DFT results

With transition-state theory on HSE06-D3(BJ)//r2SCAN+rVV10, we obtain for the reaction C6H15OSi* + H2O → C6H16OSi + OH* at a full inhibitor layer of butyl(dimethylamino)dimethylsilane (bound by SiMe2(nBu)(NMe2) + H* → SiC6H15* + C2H7N; 2.5 per nm²) on amorphous HfO<sub>2</sub> film surface with an areal OH density of 6.7/nm² (at a gas pressure of 10 Pa, in a 1.19 nm² simulation cell) (remark: r2SCAN+rVV10 missed its lab check on layers' densities and losses; crowded by its periodic images; one patch of a glass that a learned potential made) an Arrhenius activation energy of the surface reaction starting from the adsorbed state at 250 °C of 0.56 eV, a log10 of the rate constant from the adsorbed state in s⁻¹ at 250 °C of 7.8 and a log10 of the reaction probability per surface collision at 250 °C of -4.8.

With transition-state theory on optB88-vdW//r2SCAN+rVV10, we obtain for the reaction [C2H5S]* + Ru(tmm)(CO)3 → [C2H5S]Ru(tmm)(CO)2* + CO (Ru(tmm)(CO)3 = tricarbonyl(trimethylenemethane)ruthenium) at a full inhibitor layer of diethyl sulfide (bound by Et2S → C2H5S* + C2H5*; 2.2 per nm²) on bare (100) face of TiN (at a gas pressure of 10 Pa, in a 1.78 nm² simulation cell) (remark: not checked against measurements; a higher saddle may lie on the way; an unconfirmed saddle; with estimated vibrations) an Arrhenius activation energy of the surface reaction starting from the adsorbed state at 250 °C of 1.75 eV, a log10 of the rate constant from the adsorbed state in s⁻¹ at 250 °C of -3.8 and a log10 of the reaction probability per surface collision at 250 °C of -13.0.